We ran DD-r2SCAN on substitutional Al on the Si site complexed with substitutional B on the Si site (Al_Si–B_Si) in 3C-carborundum in #216 (in its lowest form at each charge) (remark: not checked against measurements) and found that its relaxation volume (charge -1, Fermi level at the valence band top) is -2.4 Å³, its relaxation volume (charge -1, Fermi level at the conduction band bottom) is -2.1 Å³, its slope of the formation energy with tensile biaxial strain in the (001) plane (charge -1, Fermi level at the valence band top, minimum over orientations) is 44 meV/%, its slope of the formation energy with tensile biaxial strain in the (001) plane (charge -1, Fermi level at the valence band top, maximum over orientations) is 54 meV/%, its slope of the formation energy with tensile strain under uniaxial stress along [110] (charge -1, Fermi level at the valence band top, minimum over orientations) is 8 meV/% and its slope of the formation energy with tensile strain under uniaxial stress along [110] (charge -1, Fermi level at the valence band top, maximum over orientations) is 50 meV/%.

When substitutional S on the P site complexed with a Ga monovacancy (S_P–V_Ga) in zinc-blende gallium monophosphide (in its lowest form at each charge) is calculated with r2SCAN (remark: not checked against measurements), the relaxation volume (charge -2, Fermi level at the valence band top) is -11.4 Å³, the relaxation volume (charge -2, Fermi level at the conduction band bottom) is -5.3 Å³, the slope of the formation energy with tensile biaxial strain in the (001) plane (charge -2, Fermi level at the valence band top) is 72 meV/%, the slope of the formation energy with tensile strain under uniaxial stress along [110] (charge -2, Fermi level at the valence band top, minimum over orientations) is 33 meV/% and the slope of the formation energy with tensile strain under uniaxial stress along [110] (charge -2, Fermi level at the valence band top, maximum over orientations) is 38 meV/%.

When substitutional Be on the Ga site complexed with substitutional Cl on the O site (Be_Ga–Cl_O) in beta-gallium sesquioxide in #12 (in its lowest form at each charge) is calculated with r2SCAN (remark: not checked against measurements), the relaxation volume (charge +1, Fermi level at the valence band top) is 2.8 Å³ and the relaxation volume (charge +1, Fermi level at the conduction band bottom) is 10.0 Å³.

We ran HSE06 on substitutional Zn on the Cu site complexed with an O monovacancy (Zn_Cu–V_O) in Cu2O (red copper oxide) in #224 (in its lowest form at each charge) (remark: not checked against measurements) and found that its relaxation volume (charge +1, Fermi level at the valence band top) is -15.9 Å³, its relaxation volume (charge +1, Fermi level at the conduction band bottom) is -12.1 Å³, its slope of the formation energy with tensile biaxial strain in the (001) plane (charge +1, Fermi level at the valence band top) is 34 meV/% and its slope of the formation energy with tensile strain under uniaxial stress along [110] (charge +1, Fermi level at the valence band top) is 11 meV/%.

When substitutional Se on the O site (Se_O) in B4 zinc monoxide (in its lowest form at each charge) is calculated with HSEsol (remark: not checked against measurements), the relaxation volume (charge +2, Fermi level at the valence band top) is 21.2 Å³, the relaxation volume (charge +2, Fermi level at the conduction band bottom) is 25.9 Å³, the slope of the formation energy with tensile biaxial strain in the (001) plane (charge +2, Fermi level at the valence band top) is -282 meV/%, the slope of the formation energy with tensile strain under uniaxial stress along [100] (charge +2, Fermi level at the valence band top, minimum over orientations) is -90 meV/% and the slope of the formation energy with tensile strain under uniaxial stress along [100] (charge +2, Fermi level at the valence band top, maximum over orientations) is -71 meV/%.

We ran HSE06 on substitutional C on the O site complexed with substitutional Zr on the Si site (C_O–Zr_Si) in alpha-quartz silicon(IV) oxide (in its lowest form at each charge) (remark: depends on the cell's size; energies and stresses disagree on it; not checked against measurements) and found that its relaxation volume (charge +2, Fermi level at the valence band top) is 3.5 Å³ and its relaxation volume (charge +2, Fermi level at the conduction band bottom) is 37.1 Å³.

When Be on Mg's site next to a vacancy of Mg in MgO in Fm-3m (in the lowest form on its migration path) is calculated with PBEsol (remark: a rival form or path lies close; not checked against measurements), the relaxation volume (charge -2, Fermi level at the valence band top) is 1.3 Å³ and the relaxation volume (charge -2, Fermi level at the conduction band bottom) is -18.2 Å³.

We ran HSE06 on C on O's site next to Mg on Zr's site in monoclinic ZrO2 in P21/c (in its lowest form at each charge) (remark: not checked against measurements) and found that its relaxation volume (charge +4, Fermi level at the valence band top) is 12.5 Å³, its relaxation volume (charge +4, Fermi level at the conduction band bottom) is 10.2 Å³, its slope of the formation energy with tensile biaxial strain in the (001) plane (charge +4, Fermi level at the valence band top) is -60 meV/% and its slope of the formation energy with tensile strain under uniaxial stress along [100] (charge +4, Fermi level at the valence band top) is 38 meV/%.

We ran r2SCAN on interstitial B in ScAl in Pm-3m (most stable site, B next to 2 Al and 4 Sc) (remark: rough, from a coarse k-mesh) and found that its relaxation volume is 16.2 Å³.

When substitutional Al on the Sc site complexed with an O monovacancy (Al_Sc–V_O) in cubic scandium sesquioxide (in its lowest form at each charge) is calculated with HSE06 (remark: not checked against measurements), the relaxation volume (charge +2, Fermi level at the valence band top) is -5.0 Å³, the relaxation volume (charge +2, Fermi level at the conduction band bottom) is -2.4 Å³, the slope of the formation energy with tensile biaxial strain in the (001) plane (charge +2, Fermi level at the valence band top, minimum over orientations) is 52 meV/%, the slope of the formation energy with tensile biaxial strain in the (001) plane (charge +2, Fermi level at the valence band top, maximum over orientations) is 74 meV/%, the slope of the formation energy with tensile strain under uniaxial stress along [110] (charge +2, Fermi level at the valence band top, minimum over orientations) is -25 meV/% and the slope of the formation energy with tensile strain under uniaxial stress along [110] (charge +2, Fermi level at the valence band top, maximum over orientations) is 76 meV/%.

When O trapped at a vacancy of C in V2AlC in P63/mmc (O next to 6 V) is calculated with r2SCAN (remark: rough, from a coarse k-mesh), the relaxation volume is -1.4 Å³.

When substitutional F on the Te site (F_Te) in zinc-blende cadmium(II) telluride (in its lowest form at each charge) is calculated with r2SCAN (remark: not checked against measurements), the relaxation volume (charge +1, Fermi level at the valence band top) is 4.6 Å³, the relaxation volume (charge +1, Fermi level at the conduction band bottom) is 17.3 Å³, the slope of the formation energy with tensile biaxial strain in the (001) plane (charge +1, Fermi level at the valence band top, minimum over orientations) is -20 meV/%, the slope of the formation energy with tensile biaxial strain in the (001) plane (charge +1, Fermi level at the valence band top, maximum over orientations) is 17 meV/%, the slope of the formation energy with tensile strain under uniaxial stress along [110] (charge +1, Fermi level at the valence band top, minimum over orientations) is -15 meV/% and the slope of the formation energy with tensile strain under uniaxial stress along [110] (charge +1, Fermi level at the valence band top, maximum over orientations) is 32 meV/%.